{"formula": "As₃Ga₆N₂Sb", "sg": "P3m1, trigonal", "xc": "PET-MAD-S 1.6 (machine-learned potential)", "isotropic shear modulus μ (Hill approximation) [GPa]": 33.88, "aggregate Young's modulus Y (VRH) [GPa]": 88.69, "C11 [GPa]": 114.2, "C12 [GPa]": 64.82, "C13 [GPa]": 43.34, "C33 [GPa]": 168.0}